Calculated properties

Sc3SiC (space group Pm-3m) was studied in revTPSS, where its ΔHf equals -0.78 eV/atom.

An ultrathin sheet of ordered In0.75Ga0.25Se0.75S0.25 (space group #6) (layer count 1) was studied in SevenNet-l3i5+D3(BJ) (machine-learned potential), where its ΔHf equals -0.47 eV/atom.

Within MS-PBEl, SrNbIr (space group P4/nmm) (remark: doubtful: it includes the strain energy of another functional's geometry) is found to have a ΔHf of -0.27 eV/atom.

Within PBEsol, Cd2Sc2Al3Mg (space group #71) is found to have a ΔHf of -0.27 eV/atom.

Within vdW-DF-cx, Ta2Re4W (space group C2/m) (remark: doubtful: it includes the strain energy of another functional's geometry) is found to have a ΔHf of -0.09 eV/atom.

CaSb (space group #194) was studied in PET-OMat-S (machine-learned potential), where its ΔHf equals -0.88 eV/atom.

ordered Ba0.5Sr0.5CuGe3 (space group #38) was studied in PBEsol, where its ΔHf equals -0.40 eV/atom.

Cd4S2SeTe (space group Amm2) was studied in PBEsol, where its ΔHf equals -0.52 eV/atom.

Within r2SCAN+D3(BJ), Sn2NbS6 (space group #148) is found to have a ΔHf of -0.75 eV/atom.

Within SCAN+rVV10, Sc3Ag3Te2Se4 (space group C2/m) is found to have a ΔHf of -1.10 eV/atom.

Ti8C6SbAs (space group #10) was studied in PET-MAD-S 1.6 (machine-learned potential), where its ΔHf equals -0.99 eV/atom.

Within PBEsol, ScHf3C2S2 (space group P3m1) is found to have a ΔHf of -1.45 eV/atom.

ordered Pb4SnSe1.5S1.5Te2 (space group #38) was studied in LDA (remark: doubtful: it includes the strain energy of another functional's geometry), where its ΔHf equals -0.47 eV/atom.

Within r2SCAN+D3(BJ), Zn3Sr3SiGe2 (space group #155) (remark: doubtful: it includes the strain energy of another functional's geometry) is found to have a ΔHf of -0.57 eV/atom.

Lu3In3Te2Se4 (space group P1) was studied in PET-OMAD-S (machine-learned potential), where its ΔHf equals -0.99 eV/atom.

Li8Be4SnGe3 (space group P-43m) was studied in LDA, where its ΔHf equals -0.24 eV/atom.